Q: What does ωB97M-V//ωB97X-D3(BJ) give for the gas-phase reaction MoOF4 + Si(OCH3)(OSiH3)3 → MoO(CH3O)F3 + SiF(OSiH3)3 (second reactant: a molecular model of a methoxy group; surface modeled: silica) (remark: not checked against measurements)?
A: The Gibbs free energy change for the reaction at 400 °C and 1 bar is -38.9 kJ mol⁻¹.